DFT results

rev-vdW-DF2 gives PN (P1) a crystal density of 1.819 g cm⁻³, a mean distance to the closest neighbouring atom of 1.692 Å, a lattice parameter along the a axis of 3.303 Å, a lattice parameter b of 3.306 Å and a P-site bond length averaged over the 3 nearest neighbours of 2.279 Å.